Simulation summary

Within PBEsol, ordered PtGe₀.₂₅Si₀.₇₅ (R3m, no. 160) is found to have a ρ_calc of 12.96 g/cc, a mean nearest-neighbour distance of 2.493 Å, a lattice parameter along the a axis of 6.955 Å, a cell length c of 8.601 Å and a mean distance d_avg of the 13 nearest atoms from the Pt site of 2.938 Å.
tungsten titanium ruthenium oxide (W₂TiRuO₈) (Pm, no. 6) ((001) plane strained biaxially by +1.5%) was studied in PET-OMAD-S (machine-learned potential), where its strain-induced change in total energy equals 3.823 meV/atom and its average in-plane stress (tensile positive) equals 3.561 GPa.